SiC2N6H12F6 (C2/m) was studied in BSE on r2SCAN, where its F K-edge linear dichroism equals 1.27 Mb and its energy of the first F K-edge peak below the conduction band minimum (BSE) equals -0.5 eV.
Within BSE on r2SCAN, BaMgF4 (Cmc21) is found to have a F K-edge linear dichroism of 2.01 Mb and an energy of the first F K-edge peak below the conduction band minimum (BSE) of 1.1 eV.
(NO2)TaF6 (Cmmm) was studied in BSE on r2SCAN, where its F K-edge linear dichroism equals 1.33 Mb and its energy of the first F K-edge peak below the conduction band minimum (BSE) equals 1.8 eV.
Within BSE on r2SCAN, CaPtF6 (R-3) is found to have a F K-edge linear dichroism of 0.16 Mb and an energy of the first F K-edge peak below the conduction band minimum (BSE) of 4.6 eV.
LiPF6 (R-3) was studied in BSE on r2SCAN, where its F K-edge linear dichroism equals 0.20 Mb and its energy of the first F K-edge peak below the conduction band minimum (BSE) equals 4.6 eV.
Within BSE on r2SCAN, (XeF2)(N2O4) (P-1) is found to have a F K-edge linear dichroism of 8.02 Mb and an energy of the first F K-edge peak below the conduction band minimum (BSE) of 5.0 eV.
Within BSE on r2SCAN, NaHgF3 (Pnma) is found to have a F K-edge linear dichroism of 1.48 Mb and an energy of the first F K-edge peak below the conduction band minimum (BSE) of 0.6 eV.